When Mg2SiGeSb4 in I-4 is calculated with r²SCAN, the hole mass (harmonic mean over directions) is 0.170 m_e, the highest zone-centre vibration of the computed cell is 331.2 cm⁻¹ and the energy of mixing from MgGeSb2 and MgSiSb2 in the I-42d structure is -0.421 meV/atom.
When Mg2Zn3STe4 in R3m is calculated with r2SCAN+D3(BJ)-ATM, the hole mass (harmonic mean over directions) is 0.321 m_e.
We ran AM05 on rhombohedral Li2KSb in R-3m and found that its hole mass (harmonic mean over directions) is 0.296 m_e.
We ran r2SCAN+D3(BJ) on Tl3Ga3SeS2Te3 in P1 and found that its hole mass (harmonic mean over directions) is 0.239 m_e, its shear modulus (Hill average) is 10.69 GPa, its Young's modulus (Hill average) is 26.77 GPa and its Poisson's ratio (Hill average) is 0.252.
When monoclinic Ca2Cs4TeS3 in Cm is calculated with r²SCAN, the hole mass (harmonic mean over directions) is 1.397 m_e, the highest zone-centre vibration of the computed cell is 300.4 cm⁻¹ and the energy of mixing from Cs2CaTe2 and Cs2CaS2 in the Ibam structure is 5.258 meV/atom.
We ran SG4 on tetragonal IrLiK2Cl6 in I4/m (remark: doubtful) and found that its hole mass (harmonic mean over directions) is 3.309 m_e.
When monoclinic Sn3Cd2O8 in C2/m is calculated with PBEsol (remark: doubtful), the hole mass (harmonic mean over directions) is 2.532 m_e.
When monoclinic NbTaY2O8 in C2 is calculated with PBEsol, the hole mass (harmonic mean over directions) is 1.801 m_e, the shear modulus (Hill average) is 73.85 GPa, the Young's modulus (Hill average) is 192.1 GPa, the highest zone-centre vibration of the computed cell is 804.3 cm⁻¹, the energy of mixing from YTaO4 and YNbO4 in the C2/c structure is 0.087 meV/atom and the Poisson's ratio (Hill average) is 0.300.
When cubic CuLi2As in F-43m is calculated with TASK, the hole mass (harmonic mean over directions) is 0.223 m_e.
When trigonal AlGaInN3 in P3m1 is calculated with PBEsol (remark: doubtful), the hole mass (harmonic mean over directions) is 0.386 m_e.
We ran PBEsol on K3AgC4N4 in R3c (remark: doubtful) and found that its hole mass (harmonic mean over directions) is 7.626 m_e.
When rhombohedral Al4HgSb4S in R3m is calculated with r²SCAN, the hole mass (harmonic mean over directions) is 0.208 m_e, the shear modulus (Hill average) is 29.01 GPa, the Young's modulus (Hill average) is 73.93 GPa, the elastic constant C11 is 97.50 GPa and the elastic constant C12 is 33.69 GPa.